## ordered Sr0.25Ca0.75O in No. 221
DFT (r2SCAN) results
electronic part of the relative permittivity at the r²SCAN level: 3.53

## CsSc16Hf6Te36 in No. 10
r²SCAN+rVV10 results
magnetization M: 0.00 Bohr magnetons per atom

## GeSi11C12 in P31m
HSE06+D3 results
mean atomic volume: 10.2 A^3/atom

## GaCrMo2O8 in No. 71
hybrid DFT (HSE06) results
maximum local magnetic moment: 2.40 Bohr magnetons
magnetic polarization J: 0.00 T
energy change from FM to the most stable non-FM ordering: -7 meV per magnetic atom

## K8Zn4Ge4O15(O2) in No. 4
hybrid DFT (HSE06) results
computed band gap Eg: 4.62 eV

## BiNi5S4 in No. 123
r²SCAN+rVV10 results
density: 7.25 g/cc
formation energy with respect to competing phases: 74 meV atom⁻¹
cohesive energy of the solid: 4.30 eV/atom
electronic DOS g(EF): 0.30 per eV per atom

## Ba4Y2Au2ThO8 in C2/m
DFT (r2SCAN) results
density: 7.13 g/cc
cohesive energy of the solid: 6.01 eV/atom

## Ca2Pt(OH)2S2 in No. 12
DFT (r2SCAN) results
density: 4.59 g/cc
formation energy with respect to competing phases: 58 meV atom⁻¹
cohesive energy of the solid: 4.63 eV/atom

## Bi2Rh2O7 in No. 227, (111) facet, slab: large
RPBE results
ΔE_OH* (RPBE): 0.44 eV
ΔE_OOH* (RPBE): 3.42 eV
E_ads(OH) − E_ads(OOH) (RPBE): -2.98 eV

## Cs8Hf2Zr2Ti11GeO35Te in No. 1
DFT (r2SCAN) results
mean atomic volume: 18.4 A^3/atom

## Sc2ON in P63/mmc, (10-12) surface
DFT (r2SCAN) results
E_vac − EF: 3.31 eV

## Ag2Al3C in No. 164, (01-13) facet
DFT (r2SCAN) results
E_vac − EF: 3.99 eV

## FeNi11Al4 in No. 139
DFT (r2SCAN) results
bulk modulus K: 198 GPa

## Cu3Zn2TaO6 in No. 12
hybrid DFT (HSE06) results
computed minimum direct band gap: 2.95 eV
computed band gap with SOC: 2.93 eV

## MnAl2Si in No. 129
r²SCAN, for its lowest face results
surface energy γ: 1.10 J m-2
work function: 4.42 eV

## CsNi30Sn6Te12 in No. 65
r²SCAN+rVV10 results
ΔHf: -0.22 eV/atom